potassium manganese chloride (KMnCl3) in P2_1/m, neutral manganese self-interstitial, 30-atom host supercell by r2SCAN+rVV10 (remark: not the ground state) -> net spin magnetization integrated over the cell 33 μ_B, max. atomic spin moment m_s 4.454 μ_B
Cl6GeLi2Pb in R3, neutral germanium-on-lithium antisite (site 2 of 2), 40-atom host supercell by DFT (PBEsol) -> net spin magnetization integrated over the cell 1 μ_B, max. atomic spin moment m_s 0.077 μ_B
FeLaO6Ti2 in R3, neutral iron monovacancy, 40-atom host supercell by hybrid DFT (HSE06) -> net spin magnetization integrated over the cell 10.94 μ_B, max. atomic spin moment m_s 3.676 μ_B
Ba2O6TiZr in P4mm, antimony replacing titanium, 1/4 substitution by DFT (r2SCAN) -> net spin magnetization integrated over the cell 1 μ_B, max. atomic spin moment m_s 0.525 μ_B
CuF4Sr in I4/mcm, neutral strontium monovacancy, 24-atom host supercell by LDA+U (remark: doubtful: the moment doesn't fit the electron count, so bands are partly filled on this k-mesh) -> net spin magnetization integrated over the cell 0.887 μ_B, max. atomic spin moment m_s 0.650 μ_B
MgO4Sn2Zn in Pm, nitrogen replacing oxygen (site 1 of 4), 1/16 substitution by rVV10 -> net spin magnetization integrated over the cell 1 μ_B, max. atomic spin moment m_s 0.301 μ_B
Se2TeZn3 in I-4m2, bismuth replacing selenium, 1/10 substitution by DFT (PBEsol) (remark: doubtful) -> net spin magnetization integrated over the cell 0.300 μ_B, max. atomic spin moment m_s 0.056 μ_B
Bi3O6Sc in P2_1/c, lead replacing bismuth (6-fold site), 1/12 substitution by optB86b-vdW -> net spin magnetization integrated over the cell 0.953 μ_B, max. atomic spin moment m_s 0.192 μ_B